First-principles data

## I-42d ZnSnSb2(100) on P-4m2 CdZnTe2(001) [zincblende (100)], fit 3
r2SCAN+rVV10 with HSE06 band edges results
remark: not checked against measurements
VBO (ZnSnSb2 relative to CdZnTe2): 0.58 eV
CBO (ZnSnSb2 relative to CdZnTe2): -0.59 eV

## zinc-blende BN (110)/monoclinic Cu2GeS3 (010)
r2SCAN+rVV10 with HSE06 band edges results
VBO (BN relative to Cu2GeS3): -2.23 eV
CBO (BN relative to Cu2GeS3): 2.33 eV

## trigonal La2O2Se (01-11)/tetragonal SrHCl (001)
r2SCAN+rVV10 with HSE06 band edges results
VBO (La2O2Se relative to SrHCl): 1.15 eV
CBO (La2O2Se relative to SrHCl): -0.63 eV

## Cmce BaSiN2(010) on Pnna BiNbO4(010)
r2SCAN+rVV10 with HSE06 band edges results
VBO (BaSiN2 relative to BiNbO4): 1.97 eV
CBO (BaSiN2 relative to BiNbO4): 1.96 eV